| Crystal | Symmetry | Theory | Remark | E_f [eV per atom] |
|---|---|---|---|---|
| Mg2CdCu4O7 | R3m | SOGGA | doubtful: it includes the strain energy of another functional's geometry | -1.08 |
| Ag5Au7Sb4O16 | P2 | DFT-PBEsol | - | -0.46 |
| Ba2CdPb7 | P-4m2 | rSCAN | doubtful: it includes the strain energy of another functional's geometry | -0.33 |
| HfZr3SiC2 | Cmcm | DFT-PBEsol | - | -0.87 |
| ZrZn2Sb | I-4m2 | PET-OMAD-S (machine-learned potential) | - | -0.34 |
| BaGe2As2 | P42mc | DFT (LDA) | doubtful: it includes the strain energy of another functional's geometry | -0.52 |
| AuCuSb | F-43m | PET-OMat-S (machine-learned potential) | - | 0.04 |
| Hf4Ir2Co | R-3m | DFT-PBEsol | - | -0.67 |
| SrCdSSe | R3m | RPA@r2SCAN | doubtful: it includes the strain energy of another functional's geometry | -1.54 |
| MnFe2Si3 | Cmmm | DFT-PBEsol | - | -0.39 |
| Pb2H7NS | Cc | r2SCAN+rVV10 | - | -0.07 |
| NaAg2TlSe2 | P-3m1 | DFT-HSE06 | - | -0.51 |
| HfTiN2 | Pmmn | AM05 | doubtful: it includes the strain energy of another functional's geometry | -1.81 |
| C17H10N5O8Se4 | P-1 | rMS-RPBEl | doubtful: it includes the strain energy of another functional's geometry | 0.00 |
| KAg2PO4 | I-42m | DFT-r2SCAN | - | -1.66 |
| Bi5SbS4Te5 | P3m1 | DFT (LDA) | doubtful: it includes the strain energy of another functional's geometry | -0.26 |
| MgAg5 | P-62m | DFT-r2SCAN | - | -0.08 |
| MnNi7 | R-3m | DFT-r2SCAN | doubtful | -0.04 |
| Au8Ag | I4/mmm | SevenNet-l3i5 (machine-learned potential) | - | -0.01 |
| Rh2CuNiAl2 | Cmcm | DFT-r2SCAN | - | -0.30 |
| Ga2Al2BAs5 | R3m | mBEEF | doubtful: it includes the strain energy of another functional's geometry | -0.33 |
| CaScSb2 | I4/mmm | DFT-PBEsol | - | -0.75 |
| Ag8Sn2Sb | C2/m | DFT-PBEsol | - | 0.07 |
| HfH2Te2 | C2/m | RPA@r2SCAN | - | -0.52 |